Simulation summary

crystal  system  method  remark  N 1s binding energy (referenced to the vacuum level of the adsorbate-free surface, calibrated to one measured line) [eV]  N 1s binding energy shift relative to the substrate peak [eV]  N 1s initial-state shift vs. the substrate line [eV]  relaxation contribution to the N 1s chemical shift with respect to the substrate peak [eV]
β-Si3N4(0001) surface with 6.0 NH2 and 6.0 NH groups per nm²  N atom (in C2H10N3Si; bonded to 2 C and Si) of the adsorbed product of the step N-SiH(NMe2)2* + N2H4 → N-SiH(NMe2)(NHNH2)* + HNMe2 (earlier: SiH(NMe2)3 binds at N-H and loses NMe2 as HNMe2), 0.67 nm⁻² coverage  r²SCAN ΔSCF on r²SCAN+rVV10 geometries  its lab check passed, but had no case like this; the product may have lower forms  402.76  2.34  1.50  0.84